Simulation summary

Q: What does r²SCAN ΔSCF give for an O atom (of a hydroxyl; neighbours Zn at 2.19 Å (which has 4 O), In at 2.20 Å (5 O), In at 2.28 Å (6 O); H at 0.971 Å; 0.97 Å from the defect) at an O vacancy holding two H (charge +2; as one H on metal and a hydroxyl; the missing O was bonded to 1 In and 2 Ga; nearest metals Ga at 1.7 Å, In at 2.2 Å, Ga at 2.5 Å, Zn at 3.0 Å and Ga at 3.5 Å) in amorphous InGaZnO4 of low density (5.53 g/cm³) (remark: a learned potential made the glass; without the cell's charged background, about 0.2 eV higher per unit of positive charge)?
A: The core-level O 1s binding-energy shift (relative to its element's mean in the defect-free film) is 2.00 eV.